Simulation summary

We ran LC-ωPBE-D3(BJ)/SMD//B3LYP-D4 on the aqueous reaction HF + C6H10O3Si2 (SMILES O[Si](O)(O[SiH3])c1ccccc1) → SiH3(OH) + C6H7FO2Si (SMILES O[Si](O)(F)c1ccccc1) (undissociated molecules at 1 mol/L in pure water, no explicit solvent) (remark: checked against only a few measurements; the continuum hydrates HF too weakly) and found that its ΔG of reaction (25 °C) is -25.0 kJ/mol.
We ran ωB97M-V/C-PCM//B3LYP-D4 on the aqueous reaction HF + Ge(OH)2(GeH3)(OGeH3) → GeH3(OH) + GeF(OH)2(GeH3) (undissociated molecules at 1 mol/L in pure water, no explicit solvent) (remark: checked against only a few measurements) and found that its ΔG of reaction (25 °C) is -30.1 kJ/mol.